Calculated properties

Ga2Ba3Se6 in C2/c by r2SCAN+rVV10 -> mean Bader basin volume (Ba) 28.2 Å³, mean Bader basin volume (Ga) 13.8 Å³, mean Bader basin volume (Se) 36.3 Å³
GaPt12Fe3 in P4/mmm by r²SCAN -> largest spin moment within a sphere 3.62 μB
PbTeF6 in P2_1/c by r²SCAN -> calculated band gap 5.23 eV
Bi5GaSr2 in I4mm by r2SCAN+rVV10 -> interband ε2 (3 eV) 7.8, interband ε2 (5 eV) 5.4